Cu2WTe4 (space group #121) by r2SCAN + SOC => valence-band spin-splitting energy 10 meV, linear spin-splitting coefficient for holes 0.31 eV Å, conduction band spin-splitting energy 0.00 meV
LaB2C2 (space group #140) by r²SCAN => bare plasma frequency ω_pl 4.56 eV, rms Fermi velocity ⟨v_F²⟩^(1/2) 7.42 ×10⁵ m/s, ρ·λ 18.5 ×10⁻¹⁶ Ω m², minimum unscreened plasma frequency 3.86 eV, Drude plasma energy (maximum over directions) 4.87 eV, ρλ product along the best axis 16.7 ×10⁻¹⁶ Ω m²